compound  symmetry  case  theory  result
Al3Ga2PAs4  Imm2  at 0.5 GPa  GGA-PBEsol  volume 22.1 Å³/atom
C₄HfSi₂W  P3m1, #156  -  AM05  density of states within about 0.2 eV of the Fermi level 0.321 states/eV per atom